Relaxed structures from a DFT study of S on N's site next to Zn on Al's site in AlN (P63mc)

They can include metastable forms, forms that only their symmetry keeps from distorting, and reference structures, such as a clean host or a free molecule. Many lattices were held, and may come from another functional. Learned potentials proposed many of the starting structures, and made any amorphous part.

A supercell with the defect (79 Al, 79 N, 1 S and 1 Zn atoms, charge +1, net moment 1 μB), relaxed in HSE06:
160
Lattice="-12.4285 0 0 6.2142 -5.3817 9.9579 -1.5536 13.4542 0" pbc="T T T"
Al -12.423 1.792 0.001
Al -6.219 1.797 0.01
Al -3.115 1.805 0.013
Al -4.661 4.484 0.003
Al -6.207 7.169 0.001
Al -3.11 7.168 0.003
Al -7.767 9.872 0.009
Al -4.663 9.857 0.007
Al -1.555 9.863 0.007
Al -12.424 12.563 0.003
Al -9.326 12.559 0.01
Al -6.221 12.565 0.009
N -10.87 4.45 1.845
N -0.024 7.197 1.845
N -10.878 -0.897 1.896
N -7.768 -0.901 1.905
N -4.655 -0.89 1.901
N -1.559 -0.896 1.892
N -9.319 1.783 1.896
N -6.213 1.791 1.904
N -3.104 1.8 1.905
N -0.002 1.788 1.897
N -7.768 4.476 1.894
N -4.658 4.483 1.903
N -1.545 4.49 1.904
N -9.276 7.202 1.851
N -6.2 7.178 1.892
N -3.104 7.177 1.897
N -10.882 9.868 1.892
N -7.756 9.878 1.898
N -4.659 9.869 1.901
N -1.557 9.873 1.899
Al -10.863 6.284 2.13
Al -10.875 0.894 2.486
Al -7.763 0.892 2.49
Al -4.657 0.901 2.493
Al -1.558 0.894 2.486
Al -9.316 3.574 2.477
Al -6.21 3.582 2.493
Al -3.103 3.591 2.494
Al 0.001 3.579 2.479
Al -7.742 6.27 2.475
Al -4.654 6.277 2.485
Al -1.555 6.285 2.481
Al -9.315 8.998 2.478
Al -6.211 8.97 2.486
Al -3.108 8.971 2.486
Al -0.005 8.98 2.48
Al -10.878 11.664 2.49
Al -7.76 11.67 2.491
Al -4.662 11.662 2.49
Al -1.558 11.668 2.484
N -9.336 -1.77 4.388
N -6.188 -1.754 4.389
N -3.109 -1.795 4.391
N -0.012 -1.769 4.382
N -7.75 0.881 4.389
N -4.647 0.904 4.393
N -1.572 0.885 4.385
N 1.55 0.897 4.388
N -9.297 3.53 4.385
N -0.023 3.535 4.386
N -6.199 3.562 4.393
N -3.098 3.59 4.394
N -7.614 6.202 4.361
N -4.636 6.271 4.38
N -1.595 6.287 4.387
S 1.565 6.281 4.396
N -6.211 8.969 4.389
N -3.11 8.975 4.39
N -0.036 9.023 4.389
N -9.308 9.151 4.364
Al -7.763 -0.905 4.971
Al -4.645 -0.878 4.983
Al -1.566 -0.897 4.976
Al 1.545 -0.891 4.978
Al -9.298 1.742 4.976
Al -0.026 1.747 4.975
Al -6.202 1.78 4.981
Al -3.107 1.8 4.981
Al -7.749 4.455 4.975
Al -4.657 4.481 4.97
Al -1.552 4.486 4.982
Al -6.16 7.17 4.972
Al -3.138 7.182 4.979
Zn -9.002 7.364 4.97
Al -7.736 9.925 4.971
Al -4.663 9.87 4.975
Al -1.585 9.916 4.979
Al 1.539 9.901 4.981
Al 1.555 4.196 5.079
Al -0.237 7.323 5.082
N -6.208 -3.58 6.874
N -3.108 -3.592 6.874
N -0.006 -3.581 6.88
N 3.094 -3.579 6.883
N -7.77 -0.904 6.872
N -4.653 -0.891 6.891
N -1.554 -0.901 6.873
N 1.547 -0.896 6.878
N -6.209 1.784 6.889
N -3.105 1.796 6.889
N -0.003 1.785 6.875
N 3.108 1.784 6.875
N 1.547 4.437 6.925
N -7.771 4.47 6.877
N -4.66 4.489 6.871
N -1.547 4.49 6.881
N -6.205 7.175 6.876
N -3.11 7.179 6.879
N -0.04 7.196 6.928
N 3.108 7.178 7.082
Al -6.214 -1.786 7.459
Al -3.1 -1.802 7.458
Al -0.003 -1.789 7.473
Al 3.1 -1.78 7.47
Al -7.77 0.885 7.458
Al -4.654 0.898 7.478
Al -1.552 0.886 7.461
Al 1.552 0.892 7.47
Al -6.206 3.583 7.454
Al -3.108 3.596 7.457
Al -0.026 3.561 7.498
Al 3.124 3.564 7.498
Al -7.707 6.238 7.484
Al 1.493 6.243 7.479
Al -4.655 6.278 7.471
Al -1.584 6.273 7.502
Al -6.212 8.97 7.466
Al -3.11 8.973 7.472
Al -0.01 8.998 7.504
Al 3.103 9.047 7.487
N -6.217 3.603 9.349
N -4.662 -4.485 9.364
N -1.551 -4.488 9.37
N 1.552 -4.476 9.386
N 4.655 -4.481 9.375
N -6.224 -1.802 9.354
N -3.095 -1.807 9.352
N 0.002 -1.795 9.37
N 3.107 -1.791 9.37
N -4.654 0.899 9.407
N -1.539 0.889 9.355
N 1.556 0.895 9.367
N 4.651 0.891 9.353
N -3.104 3.606 9.352
N -0.007 3.583 9.381
N 3.111 3.583 9.383
N -7.77 6.279 9.372
N -4.662 6.283 9.367
N -1.559 6.281 9.385
N 1.544 6.273 9.369
Al -4.657 -0.937 9.906
Al -6.245 1.814 9.906
Al -3.065 1.819 9.911
Al -3.103 -3.596 9.955
Al -1.551 -0.903 9.952
Al 4.66 -0.898 9.956
Al -4.662 4.49 9.95
Al 3.099 7.175 9.957
